First-principles data

Crystal & System & Theory & Remark & QCC C_Q for Zn-67 [MHz] \\
\hline
indium zinc oxide (amorphous, 1 In per 2 Zn) & Zn atom (bonded to 3 O and 1 H; to 4 O without the defect; 1.83 Å from the defect) at an O vacancy holding one H (charge +1; as H on metal; the missing O was bonded to 4 Zn; nearest metals Zn at 1.9 Å, Zn at 1.9 Å, Zn at 2.0 Å, Zn at 2.5 Å and Zn at 3.5 Å) & HSE06 on r²SCAN geometries & such values missed their lab check; a learned potential made the glass & -25.0 \\